Simulation summary

formula, space group, system, functional, remark, defect formation enthalpy ΔH_f [eV]
As2 Ga6 P3 Sb1, Pm, "neutral Ga monovacancy (V_Ga) (site 3 of 6), 24-atom simulation cell, with respect to the elemental phases", PBEsol, -, 2.65
S1 Sb4 Te5, -, "neutral Sb monovacancy (V_Sb) (site 3 of 4) in a sheet, 20-atom simulation cell, with respect to the elemental phases", PBEsol, doubtful, 2.08
Mg2Ir5ZnB2, P4/mbm, "neutral B-on-Mg antisite, 40-atom cell, from the pure elements", PET-OMat-S (machine-learned potential), -, 2.94
Ca3Pd7Ag2, C2/m, "neutral Ag vacancy, 36-atom cell, from the pure elements", PBEsol, doubtful: it relaxed to a cell whose proportions differ from the given one's by over 8%, 0.96